DFT results

Q: What does RPBE give for Al at the Σ13 symmetric tilt grain boundary of fcc Cu with boundary plane (510) and tilt axis [001] (1 solute atom per 0.98 nm²) (remark: only its sign in r2SCAN was checked against measurements)?
A: The Rice-Wang change in work of separation per solute atom, solute left in its as-cleaved position (negative if embrittling) is 0.17 eV.

Task: estimate the RPBE result for boron at the coincidence-lattice interface of ruthenium (0001) with the nitrogen-terminated (111) face of TiN (one solute per 1.01 nm² of interface, lattice-matched at 16:13 surface cells with a 13.9° twist, mismatch strain of 0.3% and 0.3% taken up by TiN) (remark: the same calculation in r2SCAN missed its lab check; an idealized interface, with no sites tried inside the TiN).
Answer: ΔW_sep per solute atom (Rice-Wang), solute on the Ru fracture surface, negative for embrittlement -0.20 eV

Task: estimate the DFT-r2SCAN result for boron at the coincidence-lattice interface of molybdenum (110) with the titanium-terminated (111) face of TiN (one solute per 0.98 nm² of interface, lattice-matched at 14:13 surface cells with a 0.8° twist, mismatch strain of 0.2% and -2.7% taken up by TiN) (remark: this method missed its lab check; an idealized interface, with no sites tried inside the TiN).
Answer: ΔW_sep per solute atom (Rice-Wang), solute on the Mo fracture surface, negative for embrittlement 0.17 eV and change in work of separation per area for cleavage that leaves the solute on molybdenum 0.03 J m⁻²

Q: What does RPBE give for O at the Σ7 (21-30)[0001] symmetric tilt grain boundary in hcp Ru (one solute atom per 0.61 nm²) (remark: only its sign in r2SCAN was checked against measurements; the host has moments that may be an artifact)?
A: The Rice-Wang change in work of separation per solute atom, solute left in its as-cleaved position (negative if embrittling) is -2.22 eV.